Computed values

In3AlGa2P5As [P1] was studied in SCAN (remark: doubtful: it includes the strain energy of another functional's geometry), where its E<sub>f</sub> equals -0.40 eV/atom.
Within DFT (PBE), monoclinic KAgO<sub>2</sub> [P2<sub>1</sub>/c, #14] is found to have an E<sub>f</sub> of -0.71 eV/atom.
A 2D slab of rhombohedral In<sub>2</sub>SeS [R3m, #160] (1 layer) was studied in PET-OMAD-S+D3(BJ) (machine-learned potential), where its E<sub>f</sub> equals -0.40 eV/atom.
Within DFT (PBE), trigonal AlIn<sub>3</sub>N<sub>4</sub> [P3m1, #156] is found to have an E<sub>f</sub> of -0.17 eV/atom.